DFT results

Task: estimate the r²SCAN+rVV10 result for Sr-doped monoclinic HfO2 (P21/c) with Sr on 6.25% of cation sites and charge-compensating vacancies on 3.12% of O sites (stress-free, Hf30Sr2O62 SQS supercell, one configuration).
Answer: beta angle of the monoclinic unit cell 98.4 ° and V/N_cation 34.92 Å3

Q: What does r²SCAN+rVV10 give for monoclinic (P21/c) ZrO2 with Ge on 6.25% of the cation sites and uncompensated vacancies on 3.12% of the O sites (stress-free, one quasi-random Zr30Ge2O62 cell)?
A: The beta angle of the monoclinic unit cell is 98.6 ° and the V/N_cation is 35.18 Å3.

Task: estimate the r²SCAN+rVV10 result for germanium-doped Hf0.5Zr0.5O2, monoclinic P21/c polymorph, 3.12% cation-site doping (stress-free, Zr16Hf15GeO64 SQS supercell, one configuration).
Answer: beta angle of the monoclinic unit cell 99.0 ° and V/N_cation 34.59 Å3

Task: estimate the r²SCAN+rVV10 result for monoclinic HfO2 (P21/c) alloyed with Al and V at 6.25% and 6.25% of the metal sites, respectively (stress-free, Hf28Al2V2O64 SQS supercell, one configuration).
Answer: beta angle of the monoclinic unit cell 98.6 ° and V/N_cation 33.83 Å3